compound & space group & functional & lowest q = 0 optical phonon frequency ν$_{opt}$ (minus sign if imaginary) [cm^-1] \\
\hline
tetragonal Hg$_5$S$_2$Te$_3$ & I$\bar{4}$m2, tetragonal & WC & 13.94 \\
orthorhombic Ag$_2$TeS & Cmc2$_1$, orthorhombic & HSE06 & 21.84 \\